interstitial C near SiO2 on the (0001) and (000-1) faces of 4H-SiC, interface 1 of 4H-SiC(0001) (Si face) with SiO2, 4.2 Å into the 4H-SiC, 1 C + 2 Si neighbours bonded for q = +2, 1 C + 3 Si for q = -2 by HISS (remark: one site in one model; one charge is only metastable; its depth differs with its charge; the same calculation in HSE06 missed its lab check) → ε(-1/-2) − E_VBM, 4H-SiC 3.73 eV
gaseous NF2, name: nitrogen difluoride by ωB97X-D3(BJ) → zero point energy (ZPE) 0.171 eV
gas-phase reaction e + NiHF → NiH + F⁺ + 2e by ωB97M-V//ωB97X-D3(BJ) (remark: not checked against measurements) → thermodynamic threshold (T = 0 K) 21.71 eV
α-cristobalite SiO2(101) surface with 4.9 single silanol groups per nm², ordered monolayer of the aminosilane C16H37NSi (O-H* + R-SiMe2(NMe2) → O-SiMe2R* + HNMe2, R = dodecyl), 2-molecule cell, 2.45 molecules/nm² by rev-vdW-DF2 → N_gauche in the tails 0 per cell, number of adsorbate–surface bonds averaged over the molecules 1 per molecule, average distance from the adsorbate's Si to the surface O atoms it is bonded to 1.69 angstrom
silicon carbide in F-43m, As substituting for C at the (111) coherent twin boundary, rotational twin, charge state +1 by r²SCAN → arsenic Bader net charge at the nearest site to the fault plane -2.02 e, nearest-neighbor distance of As on the site nearest the fault plane 2.193 angstrom, Q_Bader(As), far from the fault -2.02 e, distance between As and its closest neighboring atom, far from the fault 2.192 angstrom
aqueous [Pb(H3SiO4)(H2O)3]⁺ ion, distorted seesaw, singlet, ligand bound by 1 O, protonated at O ×3; ligand, in any protonation state: silicate by ωB97M-V/SMD//B3LYP-D4 with no outer waters → Wiberg bond index (WBI) for Pb–O(ligand) 0.49, smallest Wiberg bond order among the Pb–OH2 bonds 0.20, highest Wiberg bond index (WBI) between Pb and a coordinated water molecule 0.26
gas-phase dissociation AlPhCl⁺ → AlCl + Ph⁺ by ωB97M-V//ωB97X-D3(BJ) (remark: not checked against measurements) → E_diss at 0 K 3.14 eV
gaseous Ta(NH2)3, name: triamidotantalum by binary-encounter-Bethe (BEB) theory on Hartree-Fock orbitals with an ωB97M-V threshold (remark: not checked against measurements; Hartree-Fock's electronic state may differ from DFT's) → total EI cross section (50 eV) 13.5 Å², total EI cross section (70 eV) 13.9 Å², total EI cross section (100 eV) 13.3 Å², total EI cross section (200 eV) 10.5 Å², total EI cross section (500 eV) 6.13 Å², total EI cross section (1000 eV) 3.71 Å²